IrSi in Pnma, I trapped at a vacancy of Si, I next to 6 Ir and 4 Si | r2SCAN (remark: rough, from a coarse k-mesh) | relaxation volume ΔV<sub>rel</sub>: 12.0 Å³
2×1-reconstructed (100) face of germanium with each row consisting of identically oriented SH–Ge–Ge–H dimers, band of the Hf-N stretch of N bonded to two C and Hf (mixed with the rock of CH3 bonded to N; symmetric N-C stretch of CH3 bonded to N; 2 modes per cell) at the reacting site after the step S-H* + Hf(NMe2)4 → S-Hf(NMe2)3* + HNMe2, 1.3 nm² cell | rev-vdW-DF2 (remark: the product may have lower forms) | harmonic vibrational frequency (intensity-weighted average): 529 cm-1
amorphous indium gallium oxide with an atomic In:Ga ratio of 1:2, O atom (bonded to 1 In and 2 Ga at 1.83 to 2.11 Å) (the lower in coupling of 2 such), defect-free, quenched sample 7 | HSE06 on r2SCAN geometries (remark: such values missed their lab check; a learned potential made the glass) | ¹⁷O NMR quadrupolar coupling parameter C_Q: 4.99 MHz
shorted FeCAP made of (001)-oriented Pca21 Hf<sub>0.5</sub>Zr<sub>0.5</sub>O<sub>2</sub> and (0001)-oriented, molybdenum-terminated MoN electrodes, 8 cation planes thick, ordered alloy, NiAs-type MoN strained to fit the film, abrupt single-domain model, polarization counted from cubic fluorite | PBEsol on r2SCAN+rVV10 geometries (remark: the same calculation in HSE06 missed its lab check; the electrode is strained by up to 8.1%) | electron Schottky barrier height with polarization pointing away from the interface: 1.03 eV | electron Schottky barrier height with polarization pointing toward the interface: 1.95 eV | hole Schottky barrier height with polarization pointing away from the interface: 3.01 eV | hole barrier height for polarization directed toward the interface: 2.10 eV
GaN (0001) bearing three Cl atoms for each four Ga atoms of the top layer, one impact of a neutral 50 eV Ar atom, incident along the normal, on a line that passes 1.65 Å from Cl 1.8 Å above the top and 1.91 Å from Cl 1.8 Å above the top, slab at 0 K, at the moment of the greatest force on the projectile | r2SCAN molecular dynamics (remark: one trajectory, not a mean) | force on the incident particle: 86.5 eV/Å | nearest-neighbour projectile–Ga separation d<sub>NN</sub>: 1.36 Å | projectile depth d below the host's uppermost atom (d < 0 above it): -1.19 Å
(101)-oriented α-cristobalite SiO<sub>2</sub> with surface concentrations of 2.4 × 10¹⁴ OSi(CH3)3/cm² and 2.4 × 10¹⁴ OH/cm², surface O atom (bonded to H and Si, and to Sn of the adsorbate; 3.3 Å below the adsorbate-free surface's top heavy atom) beside intact adsorbed SnCl4, coverage 0.61 per nm² | r2SCAN ΔSCF on r2SCAN+rVV10 geometries (remark: its lab check passed, but had no case like this; one of several forms of this termination) | O 1s binding energy (referenced to the vacuum level of the adsorbate-free surface, calibrated to one measured line): 538.46 eV | XPS chemical shift of O 1s from the substrate component: 1.19 eV | initial-state component of the O 1s binding energy shift with respect to the substrate line: 1.28 eV | O 1s core-level shift from the substrate line (final-state part only): -0.09 eV
Mg_6 on ML 1T-PtSe<sub>2</sub>, unreacted with the surface | rev-vdW-DF2 (remark: the same calculation in r2SCAN+rVV10 missed its lab check; a larger cell may hold a lower, longer shape; rests on an intact structure that is metastable against reacting with the surface; the flat form isn't level) | E(heaped or upright) − E(flat-lying): -0.20 eV
amorphous sp²-bonded BN, reaction B-N + HBr → B-Br + H-N of one molecule with one B-N bond, at one 1.48 Å bond picked for a low product, with the attacked B bonded to 3 N, and the leaving N to 3 B at angles of 102° and 143° to the bond, in the product | r2SCAN+rVV10 (remark: the glass is a bond-switching model; other bonds change too; the molecule splits at another bond first) | B–N distance for the scissile bond (attacked to departing atom): 3.38 Å | B(attacked)–Br(molecule) distance: 1.94 Å | Br(molecule)–H(transferred) distance: 3.65 Å | r(leaving N···transferred H): 1.01 Å
antipolar orthorhombic (Pbca) HfO2 with Mg on 3.12% of the cation sites, compensating vacancies on 1.56% of the O sites and uncompensated vacancies on 1.56% of the O sites, stress-free, one quasi-random Hf31MgO62 cell | r2SCAN+rVV10 (remark: not checked against measurements) | relative energy (polar Pca2_1 phase = 0): -14.3 meV per formula unit
amorphous gallium zinc oxide with an atomic Ga:Zn ratio of 2:1, O atom (bonded to 2 Ga and 1 Zn; 2.97 Å from the defect) at an O vacancy holding one H (charge -1; as H on metal; the missing O was bonded to 3 Ga; nearest metals Ga at 1.2 Å, Ga at 1.8 Å, Ga at 2.8 Å, Ga at 2.9 Å and Zn at 3.5 Å) | LAK on r2SCAN geometries (remark: such values missed their lab check; a learned potential made the glass; metals trap two of the electrons; the sign means little, as η is near 1) | ¹⁷O NMR quadrupolar coupling parameter C_Q: -3.52 MHz
I-precovered (5.9 atoms/nm²), Si-terminated C54-TiSi<sub>2</sub>(111) with adsorbed SiHCl<sub>3</sub>, 1.36 nm² cell | optB88-vdW//rev-vdW-DF2 (remark: the same calculation in rev-vdW-DF2 missed its lab check on clean surfaces; the layer has a lower arrangement that the search missed) | energy of adsorption (negative = exothermic): -0.51 eV
ZrSiO4 in I41/amd, F on O's site next to a vacancy of Si, in its lowest form at each charge | DD-r2SCAN (remark: not checked against measurements) | V<sub>rel</sub> (q = 0): 2.7 Å³
the aqueous cleavage of the Si-O bond of Si(OH)2F-OH by F⁻ with NH4⁺, 3 further explicit waters, etchant at 1 mol/L, its parts already together, associative path | LC-ωPBE-D3(BJ)/SMD//B3LYP-D4 (remark: this method missed its lab check) | ΔG(separated reactants → reactant complex) at 25 °C: 5.2 kJ/mol | G<sub>rel</sub> of the 1st TS (forming Si–F bond, 25 °C, zero at separated reactants): 28.6 kJ/mol | free-energy difference at 25 °C (first intermediate, an adduct, minus separated reactants): 2.9 kJ/mol | G<sub>rel</sub> of the 3rd TS (Si–O bond scission with H transfer, T = 25 °C, zero at isolated reactants): 56.3 kJ/mol | G(product complex) − G(separated reactants) at 25 °C: 18.6 kJ/mol
polar o-Hf<sub>0.75</sub>Zr<sub>0.25</sub>O<sub>2</sub> with 6.25% of the cations replaced by Ti, stress-free, one quasi-random Hf23Zr7Ti2O64 cell | r2SCAN+rVV10 (remark: not checked against measurements) | orientationally averaged ε<sub>∞</sub>: 4.94
4H-SiC in P6<sub>3</sub>mc, Be-on-Si substitution next to a vanadium-on-Si substitution, 4H polytype, charge 0, spin 1/2, on the hexagonal site of Si and the quasi-cubic site of Si, about C1 symmetry, nucleus: Si with 4 C at 1.86 to 1.90 Å, 1.86 Å from the atom with the most spin, the highest in isotropic coupling's size of 3 such | PBEsol on HSE06 geometries | atomic spin population (Voronoi partitioning): 0.011 electrons
rocksalt MgO/ZnO (111) superlattice, 2 and 2 cation planes in turn, stress-free, space group R-3m, pseudocubic axes a ≤ b ≤ c, single domain at 0 K and fixed strain | r2SCAN+rVV10 with PBEsol's Born charges and ε∞ (remark: not checked against measurements; r2SCAN+rVV10 misses the rise in permittivity seen in real (Be,Mg)O films) | dielectric constant perpendicular to the layers from a finite difference between ±1 MV/cm: 13.3 | induced polarization perpendicular to the layers at E = 1 MV/cm: 1.09 μC/cm² | stored energy density U at 1 MV/cm along the stacking direction: 0.54 J/cm³